{"compound": "NbWCo4", "space_group": "P-6m2", "system": "+3.6% shear strain between [0001] and [1-100]", "method": "SevenNet-l3i5 (machine-learned potential)", "energy relative to the unstrained structure [meV per atom]": 2.864, "shear stress [GPa]": 2.081}
{"compound": "C (carbon)", "system": "2D sheet, +2.25% in-plane uniaxial strain perpendicular to the shortest lattice vector, other dimensions fixed", "method": "AIREBO (force field)", "energy relative to the unstrained structure [meV per atom]": 13.16, "uniaxial stress as force per unit width (positive for tension) [N/m]": 7.413}
{"compound": "AuAg2CuIn12", "space_group": "Pmm2", "system": "-0.8% equibiaxial strain in (100)", "method": "PET-OMat-S (machine-learned potential)", "energy relative to the unstrained structure [meV per atom]": 0.287, "average in-plane stress (tensile positive) [GPa]": -0.227}
{"compound": "Ga2AsSb", "space_group": "Pmm2", "system": "+2% biaxial strain parallel to (001), zero out-of-plane strain", "method": "PBE", "energy relative to the unstrained structure [meV per atom]": 7.510, "average in-plane stress (tensile positive) [GPa]": 2.212}
{"compound": "CsCl-type HgMn", "space_group": "Pm-3m", "system": "-0.5% uniaxial strain along [001]", "method": "PET-OMat-S (machine-learned potential)", "energy relative to the unstrained structure [meV per atom]": -0.004, "applied uniaxial stress (σ > 0 for tension) [GPa]": -0.033}
{"compound": "Al3B5N8", "space_group": "C2", "system": "+3% biaxial strain in the (100) plane", "method": "rev-vdW-DF2", "remark": "doubtful", "energy relative to the unstrained structure [meV per atom]": 28.83}
{"compound": "Ge5Si", "space_group": "P3m1", "system": "+2% biaxial strain in the (0001) plane", "method": "Tersoff (force field)", "energy relative to the unstrained structure [meV per atom]": 10.05, "average in-plane stress (tensile positive) [GPa]": 3.522}
{"compound": "In8TeS3Se4", "space_group": "P3m1", "system": "-2% [1-100] uniaxial strain", "method": "SevenNet-0+D3(BJ) (machine-learned potential)", "energy relative to the unstrained structure [meV per atom]": 1.650, "applied uniaxial stress (σ > 0 for tension) [GPa]": -0.930}
{"compound": "Pd2Ni2SiGe3", "space_group": "Pm", "system": "+3% biaxial strain in the (001) plane, other dimensions held", "method": "PET-OMat-S (machine-learned potential)", "energy relative to the unstrained structure [meV per atom]": 22.29, "average in-plane stress (tensile positive) [GPa]": 7.463}
{"compound": "MgZn5O6", "space_group": "P31m", "system": "-2.25% equibiaxial strain in (0001)", "method": "SevenNet-l3i5+D3(BJ) (machine-learned potential)", "energy relative to the unstrained structure [meV per atom]": 7.923, "average in-plane stress (tensile positive) [GPa]": -4.743}
{"compound": "TiGe2O6", "space_group": "C2", "system": "-3% biaxial strain parallel to (010), zero out-of-plane strain", "method": "rigid-ion Morse (force field)", "energy relative to the unstrained structure [meV per atom]": 3.463, "average in-plane stress (tensile positive) [GPa]": -1.078}
{"compound": "WMoSe4", "system": "2D sheet, +3% in-plane biaxial strain", "method": "GFN1-xTB (tight binding)", "energy relative to the unstrained structure [meV per atom]": 18.42, "mean in-plane 2D stress (positive = tensile) [N/m]": 2.921}
{"compound": "Fe3Co3Pd2Ni4", "space_group": "Cm", "system": "uniaxial ε_[100] = +3.6%, ε_⊥ = 0", "method": "SevenNet-l3i5 (machine-learned potential)", "energy relative to the unstrained structure [meV per atom]": 12.17, "applied uniaxial stress (σ > 0 for tension) [GPa]": 8.455}
{"compound": "CdZn3S2Se2", "space_group": "R3m", "system": "+1.2% equibiaxial strain in (11-20)", "method": "r²SCAN+D3(BJ)", "energy relative to the unstrained structure [meV per atom]": 2.442, "average in-plane stress (tensile positive) [GPa]": 1.463}
{"compound": "Ga3AsSb2", "space_group": "P3m1", "system": "+1% biaxial strain in the (0001) plane", "method": "r2SCAN", "energy relative to the unstrained structure [meV per atom]": 2.073, "average in-plane stress (tensile positive) [GPa]": 1.285}
{"compound": "Fe2CoPt3Ni2", "space_group": "Pmm2", "system": "+1.5% biaxial strain in the (001) plane, other dimensions held", "method": "MACE-MPA-0 (machine-learned potential)", "energy relative to the unstrained structure [meV per atom]": 8.914, "average in-plane stress (tensile positive) [GPa]": 6.932}
{"compound": "B20-type manganese monogermanide", "system": "+1.5% equibiaxial strain in (001)", "method": "MACE-MPA-0 (machine-learned potential)", "energy relative to the unstrained structure [meV per atom]": 4.609, "average in-plane stress (tensile positive) [GPa]": 3.549}
{"compound": "GeSe (germanium monoselenide)", "system": "2D sheet, +1.5% in-plane biaxial strain", "method": "PBEsol", "energy relative to the unstrained structure [meV per atom]": 3.792, "mean in-plane 2D stress (positive = tensile) [N/m]": 0.941}
{"compound": "TaNbP2", "space_group": "Pmm2", "system": "-3% equibiaxial strain in (001)", "method": "PBEsol", "energy relative to the unstrained structure [meV per atom]": 36.71, "average in-plane stress (tensile positive) [GPa]": -12.67}
{"compound": "B1 sodium bromide", "system": "+1% [001] uniaxial strain", "method": "PBE", "energy relative to the unstrained structure [meV per atom]": 0.139, "applied uniaxial stress (σ > 0 for tension) [GPa]": 0.339}
{"compound": "AlSb (aluminum antimonide)", "system": "+1.2% equibiaxial strain in (111)", "method": "PET-OMAD-S (machine-learned potential)", "energy relative to the unstrained structure [meV per atom]": 2.922, "average in-plane stress (tensile positive) [GPa]": 1.340}
{"compound": "In6SbBi5", "space_group": "Pmm2", "system": "+1% equibiaxial strain in (001)", "method": "PBE", "energy relative to the unstrained structure [meV per atom]": 1.159, "average in-plane stress (tensile positive) [GPa]": 0.598}
{"compound": "alpha-lithium aluminum oxide", "system": "+1% biaxial strain parallel to (11-20), zero out-of-plane strain", "method": "PET-MAD-S 1.6 (machine-learned potential)", "energy relative to the unstrained structure [meV per atom]": 1.845, "average in-plane stress (tensile positive) [GPa]": 3.611}
{"compound": "Li2HfO3 (lithium hafnate)", "space_group": "C2/m", "system": "+2% equibiaxial strain in (001)", "method": "PET-OMAD-S (machine-learned potential)", "energy relative to the unstrained structure [meV per atom]": 8.129, "average in-plane stress (tensile positive) [GPa]": 5.936}